Calculated properties

According to DFT (r2SCAN), MgBeS2 [Cm] has an elastic constant C44 of 35.4 GPa, an elastic constant C55 of 40.9 GPa, an elastic constant C66 of 25.4 GPa, an elastic constant C15 of 2.4 GPa, an elastic constant C25 of 9.3 GPa and an elastic constant C35 of -13.1 GPa. At the r²SCAN+rVV10 level, C14H18N2O5Zn [C2/c] shows an elastic constant C46 of 7.8 GPa. At the DFT (r2SCAN) level, Sb2(SO4)3 [R-3] (remark: elastically unstable) shows an elastic constant C15 of -3.5 GPa. At the r²SCAN+rVV10 level, Tl2TeCl6 [Fm-3m] shows an elastic constant C11 of 33.3 GPa, an elastic constant C12 of 17.6 GPa and an elastic constant C44 of 12.7 GPa. According to DFT (r2SCAN), Y4Ni4Ga [C2/m] has an elastic constant C44 of 28.9 GPa, an elastic constant C55 of 35.3 GPa, an elastic constant C66 of 29.9 GPa, an elastic constant C15 of 3.7 GPa, an elastic constant C25 of -2.7 GPa and an elastic constant C35 of -2.9 GPa. According to r²SCAN+rVV10, C8H9NO3 [P-1] has an elastic constant C24 of -0.6 GPa, an elastic constant C25 of 4.6 GPa, an elastic constant C26 of -3.7 GPa, an elastic constant C34 of -2.2 GPa, an elastic constant C35 of -9.4 GPa and an elastic constant C36 of 3.3 GPa. According to DFT (r2SCAN), Ba2ScTaS6 [P2_1/c] has an elastic constant C46 of -1.3 GPa. According to r²SCAN+rVV10, Ba2SiSe5 [Cm] has an elastic constant C46 of -1.9 GPa. At the DFT (r2SCAN) level, ScGe3 [Cmcm] shows an elastic constant C44 of 60.8 GPa, an elastic constant C55 of 79.9 GPa and an elastic constant C66 of 59.0 GPa. At the DFT (r2SCAN) level, Li5NbO5 [C2/m] shows an elastic constant C11 of 174 GPa, an elastic constant C12 of 76.3 GPa, an elastic constant C13 of 31.4 GPa, an elastic constant C22 of 272 GPa, an elastic constant C23 of 52.8 GPa and an elastic constant C33 of 228 GPa. According to DFT (r2SCAN), Mg10Si3O14F4 [Pnnm] has an elastic constant C11 of 281 GPa, an elastic constant C12 of 79.1 GPa, an elastic constant C13 of 89.2 GPa, an elastic constant C22 of 295 GPa, an elastic constant C23 of 86.7 GPa and an elastic constant C33 of 290 GPa. According to DFT (r2SCAN), Mg2(SO3)(SO4) [P-1] has an elastic constant C11 of 90.3 GPa, an elastic constant C12 of 59.0 GPa, an elastic constant C13 of 54.4 GPa, an elastic constant C22 of 102 GPa, an elastic constant C23 of 61.2 GPa and an elastic constant C33 of 158 GPa. According to DFT (r2SCAN), CaTa2O3(PO4)2 [C2/c] has an elastic constant C11 of 281 GPa, an elastic constant C12 of 55.7 GPa, an elastic constant C13 of 65.0 GPa, an elastic constant C22 of 147 GPa, an elastic constant C23 of 46.4 GPa and an elastic constant C33 of 171 GPa. At the r²SCAN+U level, Fe2GaO4 [C2/c] shows an elastic constant C46 of -3.2 GPa. According to DFT (r2SCAN), Ir2(SO4)3 [R-3] has an elastic constant C15 of 8.9 GPa. At the r²SCAN+U level, Er5Mo2O12 [C2] shows an elastic constant C46 of 16.4 GPa.